According to DFT-r2SCAN, TiVC2 (R-3m) has a TDDFT absorption depth at 30.4 nm of 15.0 nm, a TDDFT absorption depth at 58.4 nm of 5.5 nm, a TDDFT reflectance at 30.4 nm of 0.85 % and a TDDFT reflectance at 58.4 nm of 26.3 %.

According to DFT-r2SCAN, Sr2Al3 (Fdd2) has a TDDFT absorption depth at 30.4 nm of 55.6 nm, a TDDFT absorption depth at 58.4 nm of 36.1 nm, a TDDFT reflectance at 30.4 nm of 0.46 % and a TDDFT reflectance at 58.4 nm of 0.50 %.

According to DFT-r2SCAN, B2 CeAl has a TDDFT absorption depth at 30.4 nm of 46.0 nm, a TDDFT absorption depth at 58.4 nm of 13.6 nm, a TDDFT reflectance at 30.4 nm of 0.84 % and a TDDFT reflectance at 58.4 nm of 3.1 %.

According to DFT-r2SCAN, Ce3MnC3 (Cmcm) has a TDDFT absorption depth at 30.4 nm of 25.1 nm, a TDDFT absorption depth at 58.4 nm of 9.8 nm, a TDDFT reflectance at 30.4 nm of 1.75 % and a TDDFT reflectance at 58.4 nm of 5.9 %.